Simulation summary

| crystal | case | theory | remark | initial-state Zn 1s binding-energy shift (relative to its element's mean in the defect-free film) [eV] | initial-state Zn 1s binding-energy shift (relative to the same atom without the defect) [eV] |
|---|---|---|---|---|---|
| a-InGaZnO4 (cooling rate 270 K/ps) | Zn atom (bonded to 5 O; to 4 O without the defect; 3.70 Å from the defect) at an O vacancy (charge +2; the missing O was bonded to 1 In, 1 Ga and 2 Zn; nearest metals Zn at 1.6 Å, In at 2.3 Å, Zn at 2.3 Å, Ga at 2.7 Å and In at 3.4 Å) | r2SCAN meta-GGA | not checked against measurements; a learned potential made the glass; without the cell's charged background, about 0.2 eV higher per unit of positive charge; with the core hole its sign may differ | -0.15 | 0.07 |